Task: estimate the r²SCAN+rVV10 result for In2ZnGeAs4 (space group I-42m, no. 121).
Answer: r2SCAN-BTE κl ∥ a at 300 K 13.49 W/m·K, r2SCAN lattice thermal conductivity κL in the b direction at 300 K from the phonon Boltzmann equation 13.49 W/m·K, r2SCAN BTE lattice thermal conductivity along c at 300 K 13.03 W/m·K, phonon mean free path at 50% cumulative lattice thermal conductivity at 300 K (BTE, r2SCAN) 214.1 nm, isotopically pure average lattice thermal conductivity at 300 K (r2SCAN, BTE) 13.45 W/m·K and fractional four-phonon contribution to the inverse lifetime of heat-carrying phonons at 300 K from Boltzmann transport theory at the r2SCAN level 11.1 %

Q: What does hybrid DFT (HSE06) give for changchengite (IrBiS)?
A: The calculated VBM–CBM gap is 1.43 eV.

Q: What does r²SCANh give for Ca4Ta2O9 (space group P-3c1)?
A: The mean atomic volume is 13.4 Å³/atom.

Task: estimate the DFT (r2SCAN) result for Sn2CuAs3 (space group Cc, no. 9).
Answer: calculated VBM–CBM gap 0.00 eV

Task: estimate the DD-RSH-CAM with spin-orbit coupling result for orthorhombic LaYO3 (space group Pnma).
Answer: calculated bandgap difference (lowest direct − fundamental, DD-RSH-CAM) 0.04 eV

Task: estimate the r²SCAN with the coupling to phonons result for Al4MgCa (space group F-43m, no. 216).
Answer: linear specific heat coefficient at the r2SCAN level 9.17 mJ/(mol K²)

Q: What does DFT (r2SCAN) give for the (021) surface of CeU3O8 (space group Cmmm)?
A: The surface formation energy is 0.79 J m-2.

Task: estimate the an independent-particle absorption spectrum (r²SCAN, shifted to G0W0's gap) result for Mg3NiO4 (space group Pm-3m) (gap: G0W0, wavelength: 248, thickness: 500).
Answer: calculated energy of the absorption threshold above the fundamental gap 0.29 eV, index of refraction at 248 nm 3.07 and double refraction for 248 nm light 0.000

Task: estimate the r²SCAN+rVV10 result for a HgCa3O4(011) slab (space group Pmmn, no. 59).
Answer: IP 4.35 eV

Q: What does DFT (r2SCAN) give for TcCoGe4 (space group I4/mcm)?
A: The density is 8.35 g/cm3, the formation energy ΔEcp relative to the most competing phases is 238 meV per atom, the cohesive energy is 4.31 eV atom⁻¹ and the Fermi-level density of states is 0.56 per eV per atom.

Q: What does r²SCAN+rVV10 give for the (10-1) surface of Sr14Nb6O29 (space group P1) (remark: perhaps lowered by a distortion)?
A: The surface formation energy is 1.03 J m-2.

Task: estimate the HSEsol result for CdDyCsTe3 (space group Cmcm, no. 63) (remark: 4f moments left out).
Answer: net spin moment 0.00 Bohr magnetons per atom

Q: What does r²SCAN+DMFT at 600 K with a fixed double counting, paramagnetic, with an assumed rate for phonons give for Ni3CoFe (space group Cmcm, no. 63)?
A: The DMFT-calculated specific electrical resistance at 600 K is 63.5 uOhm cm and the paramagnetic DMFT Seebeck coefficient at 600 K is 16 μV K⁻¹.

Task: estimate the DFT (r2SCAN) result for Ta3ScO9 (space group P2_1/m, no. 11).
Answer: density 7.97 g/cm3, formation energy ΔEcp relative to the most competing phases 43 meV per atom and cohesive energy 7.34 eV atom⁻¹

Task: estimate the ensemble Monte Carlo (on r²SCAN's valleys corrected by HSE06) result for CdGeP2 chalcopyrite.
Answer: electron drift velocity reduction from E_peak to 2E_peak 31 %, peak electron drift velocity 1.67 10⁷ cm/s, field E at which electron vd reaches 90% of v_max 5.8 kV/cm, electron drift mobility in the field direction from Monte Carlo simulation 3900 cm²/Vs, electron peak-velocity field 8.2 kV/cm and average energy per electron in an electric field of 100 kV/cm 0.404 eV

Task: estimate the r²SCAN+rVV10 result for Cu13Si2 (space group P-1, no. 2).
Answer: rigidity modulus 55 GPa and E-modulus 148 GPa

Q: What does r²SCAN+rVV10 give for an Al2InN3(110) slab (space group Cmc2_1, no. 36)?
A: The surface formation energy is 2.26 J m-2.

Q: What does hybrid DFT (HSE06) give for Ta3YO9 (space group P2_1/m, no. 11)?
A: The calculated VBM–CBM gap is 4.08 eV.

Q: What does r²SCAN, from the optical spectrum give for Ga2Ni3Zr (space group P6/mmm, no. 191)?
A: The Drude plasma energy ħω_p is 3.49 eV.

Q: What does DFT (r2SCAN) give for a CuWTi(103) slab (space group P4/nmm, no. 129)?
A: The E_vac − EF is 4.49 eV.

Task: estimate the DFT (PBEsol) result for a Ga4RhNi3(111) slab (space group P4/mmm, no. 123) (no spin).
Answer: surface formation energy 1.42 J m-2

Task: estimate the DFT (r2SCAN) result for the (203) surface of TiWRe (space group P4mm).
Answer: surface formation energy 3.46 J m-2

Task: estimate the DD-r²SCANH with spin-orbit coupling result for InMg2CuS4 (space group I-42m, no. 121).
Answer: calculated VBM–CBM gap 2.87 eV

Task: estimate the DFT (r2SCAN) result for NaTl (space group Fd-3m).
Answer: density 7.23 g/cm3, formation energy ΔEcp relative to the most competing phases -17 meV per atom, cohesive energy 1.75 eV atom⁻¹ and Fermi-level density of states 0.25 per eV per atom

Task: estimate the DFT (PBEsol) result for a GaRuHf(20-21) slab (space group P-62m, no. 189).
Answer: surface formation energy 2.31 J m-2

Task: estimate the HSE06+D3 result for gamma-GaSe.
Answer: frequency of the highest optical mode at Γ calculated with the HSE06 hybrid functional, neglecting LO–TO splitting 318 cm^-1, dS/dΩ of the strongest Raman line with ω > 50 cm⁻¹ (HSE06) 4303.3 10⁻⁹ per cm and steradian, fraction of the total integrated Raman intensity in the strongest peak (HSE06) 73 %, HSE06 differential Raman cross section per unit volume summed over all non-LO lines above 50 cm⁻¹ 5899.3 10⁻⁹ per cm and steradian and wavenumber of the most intense Raman band calculated with HSE06 141 cm^-1
Measurements on it find a highest zone-centre phonon of 307.4 cm⁻¹ (γ, single crystal, 298 K, A1 mode, Raman scattering).

Task: estimate the hybrid DFT (HSE06) result for MgZn2S3 (space group Cmc21).
Answer: calculated VBM–CBM gap 3.78 eV

Task: estimate the r²SCAN+rVV10 result for Bi3Sr5N (space group P6_3/mcm, no. 193).
Answer: enthalpy of formation -1.02 eV atom⁻¹

Q: What does r²SCAN+rVV10 give for the (102) surface of Cd3BeTe4 (space group I-42m)?
A: The surface formation energy is 0.40 J m-2.

Task: estimate the DFT (r2SCAN) result for Fe3ScSi2 (space group P6/mmm, no. 191).
Answer: rigidity modulus 105 GPa and E-modulus 256 GPa

Q: What does r²SCAN+rVV10 give for BiTi2 (space group I4/mmm, no. 139)?
A: The enthalpy of formation is -0.24 eV atom⁻¹.

Q: What does hybrid DFT (HSE06) give for rutile-type PdF2 (space group P4_2/mnm, no. 136)?
A: The calculated VBM–CBM gap is 3.23 eV.